First-principles data

Compound, Symmetry, Theory, Remark, Activation barrier E_a for H2O(ads) dissociation calculated with the r2SCAN functional [eV], r2SCAN transition-state energy for H2O dissociation [eV]
(112)-oriented ordered Mg0.5Zn0.5Pt surface, "I4/mmm, tetragonal", r2SCAN, "on (112), O next to Mg, H to Pt", 0.70, -0.08